Simulation summary

Calculations on Be2Pb2P3Sb (space group C2) with hybrid DFT (HSE06) yield a lowest zone-center optical phonon frequency (negative if imaginary) of 65.00 cm⁻¹.